Simulation summary

[HSE06 on r²SCAN geometries] amorphous In-Zn oxide (In:Zn = 1:5), H atom (neighbours Zn at 1.65 Å (which has 3 O), Zn at 1.72 Å (3 O), Zn at 2.11 Å (4 O); nearest O at 2.50 and 2.65 Å) at interstitial H (charge -1; as H on metal; nearest metals Zn at 1.7 Å, Zn at 1.7 Å, Zn at 2.1 Å, Zn at 2.6 Å and In at 3.1 Å) (remark: such values missed their lab check, which had only other elements; a learned potential made the glass; usually not the lowest form at this charge): quadrupolar coupling C_Q(²H) = 0.068 MHz, EFG asymmetry parameter η = 0.38
[HISS] near-interface Zn_Hf in an a-HfO2/a-InGa3Zn2O8 stack, site in the amorphous HfO2 film, 0.9 Å off interface 2, CN = 6 (O) (remark: one site in one model; includes a wider rearrangement of the stack; involves a charge at which the stack's own anions bond to each other; not converged with the cell's size; the same calculation in HSE06 missed its lab check): +2/0 CTL referenced to the VBM of amorphous InGa3Zn2O8 = 1.20 eV
[rev-vdW-DF2] SiH2I2 adsorbed on CsCl-type RuSi(110), Ru/Si termination, O precoverage 12.3 nm⁻², 0.97 nm² of surface per periodic cell (remark: the surface itself rearranges; the layer rearranges into a lower form than its reference; it may split as it lands; the search may have missed a lower arrangement of the layer; may include a further rebuilding of the surface): longest intra-adsorbate I-Si bond length = 2.46 angstrom, Si-H bond length of the adsorbed species = 1.49 angstrom
[r2SCAN] amorphous ternary oxide containing gallium and zinc in a mole ratio of 1 to 5, O atom (bonded to 1 Ga and 3 Zn; 2.59 Å from the defect) at an O vacancy (charge +2; the missing O was bonded to 1 Ga and 2 Zn; nearest metals Zn at 2.0 Å, Zn at 2.7 Å, Ga at 2.7 Å, Zn at 2.8 Å and Zn at 3.0 Å) (remark: such values missed their lab check; a learned potential made the glass; includes a lasting rearrangement of the glass): ¹⁷O quadrupole coupling constant (C_Q) = 3.24 MHz, EFG asymmetry parameter η = 0.72
[r²SCAN+rVV10] clean (110) surface of InSb, neutral Ge atom on In's site, cell cross-section 1.80 nm² parallel to the surface: QTAIM charge of the Ge atom in the top atomic layer = -0.02 e, net Bader charge on the Ge atom in the second atomic layer = 0.07 e, Bader atomic charge of Ge in layer 3 = 0.10 e, Bader charge of the Ge atom in the fourth atomic layer = 0.12 e, sixth-layer Ge Bader charge = 0.12 e
[rev-vdW-DF2//r²SCAN+rVV10] adsorbate-free rutile GeO2(110), etch step NF3(g) → F (on 1 Ge) + NF2 (on 1 O) (NF3 breaking its N-F bond), computational cell spanning 1.07 nm² in the surface plane (remark: not checked against measurements; sensitive to the slab's thickness): pre-reaction adsorption energy (negative = favorable) = -0.29 eV, energy of reaction (infinitely separated reactants to product) = -1.53 eV
[r²SCAN+rVV10] Ge(100)-(2×1) slab fully I-capped at the dimers, one I per dimer atom, etch step (*Ge)2(*GeI)GeI + I(g) → (*Ge)2GeI2 + *GeI• (I• breaking the Ge-Ge dimer bond), simulation cell with a 1.28 nm² cross-section parallel to the surface (remark: without the halogen atom's spin-orbit coupling): ZPVE correction to the adsorption energy before reaction = 0 eV
[r²SCAN ΔSCF on r²SCAN+rVV10 geometries] bare hexagonal La2O3(0001), surface O atom (bonded to O and 3 La; 1.4 Å below the adsorbate-free surface's top heavy atom) beside reacted ClF3 (split into ClF (on La) and 2 × F (on La)), coverage 0.83 per nm² (remark: its lab check passed, but had no case like this; the substrate's O line converged slowly; other products may be lower; a little less sure, as it converged slowly): O 1s BE shift from the substrate signal = 3.01 eV, ΔBE_final(O 1s) vs. substrate peak = 0.41 eV
[HSE06] an O vacancy holding one H in amorphous In-Ga-Zn oxide (In:Ga:Zn = 4:1:1), mean over 3 sites with 4 In around the site (remark: a learned potential made the glass; not checked against measurements): ΔE_fill per H from H2 gas, empty vacancy q = +2, filled vacancy q = +1, EF at CBM (negative = energetically favourable) = 0.20 eV
[LC-ωPBE-D3(BJ)/SMD//B3LYP-D4 with no outer waters] aqueous conversion of [WCl2(OH)2(H2O)2] (octahedral, triplet) to [WOCl2(H2O)3] (octahedral, singlet), equation balanced using liquid H2O (remark: not checked against measurements): standard Gibbs energy change at 25 °C = 42.0 kJ/mol
[r2SCAN] 2H-aluminium nitride, Ca_Al–B_Al pair, C1 geometry, q = +1: length of the shortest B–N bond at the defect center = 1.445 angstrom, net μ_spin = 2 Bohr magnetons
[r²SCAN+rVV10 on rev-vdW-DF2 geometries] bare tetragonal SrTiO3(001), SrO-ended, ordered monolayer of the thiol C10H5F17S (R-SH → RS* + H*, R = 1H,1H,2H,2H-perfluorodecyl, H* on a surface anion), molecular coverage 3.3 nm⁻², 1 per periodic cell (remark: not checked against measurements): per-molecule reaction energy ΔEr (from the uncoated surface and gaseous reactant, ΔEr < 0 favorable) = -2.17 eV
[r2SCAN] boron monoarsenide [F-43m], cadmium on the boron sublattice at the B-core 30° Shockley partial dislocation, Burgers vector 1/6⟨112⟩, line along ⟨110⟩, glide plane (111), core structure: glide set, with its core atoms paired along the line, one defect per 13.5 Å of line (remark: this method missed its lab check in Si; the clean dislocation would itself be charged; includes the potential of a charged line, which depends on the cell): defect–dislocation binding energy for q = -1, positive for attraction = 1.03 eV
[r²SCAN+rVV10] WO3 in the amorphous state, one N2 molecule, at the saddle point of the hop through one cell's limiting aperture, centered 2.89 Å from the closest atom of the undeformed glass, nearest contact N–O 3.00 Å (remark: a learned potential made the glass; its cells are open ones, with large voids; what the saddle joins is unconfirmed; a lower path may be missing; the top is approximate, as no saddle converged): overall charge on the molecule by Bader partitioning = 0.00 e, bond distance within the molecule = 1.111 angstrom, max. glass-atom displacement = 0.12 angstrom, glass strain energy = 0.01 eV
[HISS] an Al vacancy near the interface of pseudomorphic Al0.25Ga0.75N on GaN(0001), 3.5 Å into the Al0.25Ga0.75N from interface 2, the N face, (000-1), of GaN against Al0.25Ga0.75N, at a site bonded to 4 N (remark: one site in one model; a metastable level in HSE06; the defect moves or rebonds away from this site; the same calculation in HSE06 missed its lab check): thermodynamic charge-state transition energy (+3/+2) from the valence band top of GaN = 1.49 eV
[a mean-field microkinetic model on RPBE//rev-vdW-DF2 (worse than guessing on published processes)] thermal MoSi2 ALD (MoI4 → SiH4) on the Si-terminated (10-11) face of hexagonal-phase MoSi2, doses: 10 Pa for 2 s then 100 Pa for 10 s, with 5 s purges (remark: this model missed its lab check; growth from the precursor alone may be false; saturation is unsure, as dense layers rebuild the surface; no growth of MoSi2; that may be false, as this functional puts deposition too far uphill; not yet steady): net Mo growth per cycle at 100 °C = 0.026 atoms/nm², net Si growth per cycle at 100 °C = 0.010 atoms/nm²